Compound; Space group; Case; Theory; Remark; Isotropic hyperfine coupling constant a_iso of ⁴³Ca [MHz]; Anisotropic ⁴³Ca hyperfine constant b (A∥ = a + 2b) [MHz]
monoclinic ZrO2; P21/c; Ca on Zr's site next to a vacancy of O, charge +1, spin 1/2, on the O site with 3 Zr at a mean 2.09 Å, about C1 symmetry, nucleus: Ca with 6 O at 2.21 to 2.33 Å, part of the defect, 2.27 Å from the atom with the most spin; r2SCAN on HSE06 geometries; "this charge is never the stable one; the isotropic part lacks core polarization"; 2.46; -0.64
4H-SiC; P6_3mc, #186; Ca atom occupying a Si lattice site, 4H polytype, charge -1, spin 1/2, on the quasi-cubic site of Si, about Cs symmetry, nucleus: Ca with 5 C at 2.23 to 2.95 Å, part of the defect, 2.23 Å from the atom with the most spin; PBEsol on HSE06 geometries; the isotropic part lacks core polarization; 0.72; -8.05
α-Al2O3; R-3c, #167; Ca atom occupying an Al lattice site adjacent to a Si atom occupying an Al lattice site, charge +2, spin 1, about C1 symmetry, nucleus: Ca with 6 O at 2.07 to 2.35 Å, part of the defect, 4.13 Å from the atom with the most spin; HSE06; the isotropic part lacks core polarization; -12.4; -1.65